Calculated properties

Crystal & Symmetry & Method & Volumetric mass density [g cm⁻³] & Decomposition energy ΔE$_d$ (compound minus competing phases) [meV atom⁻¹] & E$_{coh}$ [eV per atom] & Total density of states (TDOS) at E$_F$ [per eV per atom] \\
\hline
SrW2P2 & I4/mmm & DFT (r2SCAN) & 8.66 & 135 & 5.44 & 0.44 \\